First-principles data

crystal, space group, system, functional, remark, energy to exchange two nearby atoms [eV]
changchengite (BiIrS), -, "Bi–Ir exchange defect, charge: 0", r2SCAN meta-GGA, -, 4.27
SrS3 (strontium sulfide), #113, "S–Sr exchange defect, charge: 0", r2SCAN meta-GGA, "ends as another defect, in which an exchanged atom lies far from the site that it was given", 2.93
YbFe2Si2, I4/mmm, "Fe and Si on each other's sites, charge: 0", r2SCAN meta-GGA, -, 2.11
Y-Sc-Zn-Al compound YScZnAl, #216, "Al–Zn exchange defect, charge: 0", r2SCAN meta-GGA, -, 0.02